Computed values

bare (111) face of copper, reaction HfCp(NMe2)3 → C11H22HfN3* + H* (by C-H scission; HfCp(NMe2)3 = (cyclopentadienyl)tris(dimethylamido)hafnium) at a full inhibitor layer of (dimethylamino)dimethyl(octyl)silane (bound by SiMe2(nOct)(NMe2) → SiC12H28N* + ½ H2; 1.3 per nm²), in-plane cell area 1.48 nm² by rev-vdW-DF2//r2SCAN+rVV10 (remark: not checked against measurements; the inhibitors move aside, over an unknown barrier) -> TS energy relative to separated reactants 0.82 eV, ETS − EIS, with the adsorbed state as initial state (IS) 1.50 eV, ΔE‡ shift of the TS level by the inhibitor (inhibited − uninhibited, best site on each) 1.16 eV
aminated m-HfO2(001) (3.8 μ-NH2 and 3.8 μ-OH per nm²), reaction O-H* + MoCl5 → O-MoCl4* + HCl, in-plane cell area 1.06 nm² by HSE06-D3(BJ)//r2SCAN+rVV10 (remark: r2SCAN+rVV10 missed its lab check on barriers; the slab has a lower form) -> TS energy relative to separated reactants -1.54 eV, maximum barrier from a local minimum on the reaction path 1.13 eV
amorphous SiO2 film surface with an areal OH density of 4.1/nm², reaction O-[C3H9Si]* + TiBr4 → O-TiBr3* + [C3H9Si]Br at a full inhibitor layer of (dimethylamino)trimethylsilane (bound by SiMe3(NMe2) + H* → SiC3H9* + C2H7N; 2.8 per nm²), in-plane cell area 1.45 nm² by HSE06-D3(BJ)//r2SCAN+rVV10 (remark: not checked against measurements; one patch of a glass that a learned potential made; the slab has a lower form) -> TS energy relative to separated reactants 1.35 eV, ETS − EIS, with the adsorbed state as initial state (IS) 2.03 eV, ΔEr for forming the adsorbed products from the non-interacting reactants -0.22 eV, energy of the separated products relative to the separated reactants -0.34 eV
bare (110) face of tungsten, reaction LaCp3 → C15H14La* + H* (by C-H scission; LaCp3 = tris(cyclopentadienyl)lanthanum) at a full inhibitor layer of butanethiol (bound by BuSH → C4H9S* + ½ H2; 6.1 per nm²), less one molecule per cell,, in-plane cell area 1.48 nm² by optB88-vdW//r2SCAN+rVV10 (remark: not checked against measurements; the inhibitors move aside, over an unknown barrier; the reference layer relaxed to a lower form; the top may be a constrained point on the way into the layer) -> TS energy relative to separated reactants 3.29 eV, ΔE‡ shift of the TS level by the inhibitor (inhibited − uninhibited, best site on each) 5.99 eV
pristine (100) surface of TiN, reaction [C6H5O]* + MoCl5 → Cl* + [C6H5O]MoCl4 at a full inhibitor layer of phenol (bound by phenol → C6H5O* + ½ H2; 5.6 per nm²), in-plane cell area 1.78 nm² by r2SCAN+rVV10 (remark: not checked against measurements; from a constrained structure, not a true saddle) -> TS energy relative to separated reactants 4.92 eV
bare (0001) face of ruthenium, reaction RuO4 → RuO4* (between the inhibitors) at a full inhibitor layer of 1-hexyne (bound by BuCCH → C6H9* + ½ H2; 6.3 per nm²), less one molecule per cell,, in-plane cell area 1.57 nm² by optB88-vdW//r2SCAN+rVV10 (remark: not checked against measurements; the top may be a constrained point on the way into the layer) -> TS energy relative to separated reactants -0.63 eV